Computed values

[transition-state theory on rev-vdW-DF2//r2SCAN+rVV10] a-SiO2 slab with a surface OH concentration of 4.1 per nm², reaction O-H* + SiH2I2 → O-SiHI2* + H2 (first ligand exchange), 1.45 nm² cell (remark: r2SCAN+rVV10 missed its lab check on barriers; a lower path may exist; one patch of a glass that a learned potential made): base-10 log of the elementary-step rate constant, in s⁻¹, from the adsorbed initial state at 300 °C = 0.9, base-10 log of the elementary-step rate constant, in s⁻¹, from the adsorbed initial state at 400 °C = 2.5
[transition-state theory on RPBE//r2SCAN+rVV10] Si(110) surface with its remaining dangling bonds terminated by H, reaction SiH2Cl* → SiH* + HCl(g) (elimination from an adsorbed fragment; the group's Cl leaves with one of its own H atoms) at two bonded surface atoms (Si-SiH2Cl and Si-H), 1.25 nm² cell (remark: not checked against measurements; the products lie above the transition state): log₁₀ of the first-order rate constant for barrier crossing at 400 °C, in s⁻¹ = -4.8, log₁₀ of the first-order rate constant for barrier crossing at 600 °C, in s⁻¹ = -0.6, log₁₀ of the first-order rate constant for barrier crossing at 800 °C, in s⁻¹ = 2.0, log₁₀ of the first-order rate constant for barrier crossing at 1000 °C, in s⁻¹ = 3.8
[transition-state theory on ωB97M-V//r2SCAN+rVV10] otherwise H-passivated Si(001)-2×1 surface, reaction Si2H6(g) → Si2H5* + H* (dissociative adsorption; Si2H5 goes to the Ge atom and H to the Si atom) at the two atoms of one dimer (bare Si and bare Ge), 2.36 nm² cell (remark: r2SCAN+rVV10 missed its lab check on barriers): log10[k(800 °C)/s⁻¹], starting from the adsorbed state = 10.5, log10[k(1000 °C)/s⁻¹], starting from the adsorbed state = 10.8